{"compound": "triclinic Y₁₁Ir₅O₂₈", "space_group": "#1", "method": "DFT (r2SCAN)", "mean Bader charge (Y) [e]": 2.25, "mean Bader charge (Ir) [e]": 1.98, "mean Bader charge (O) [e]": -1.24}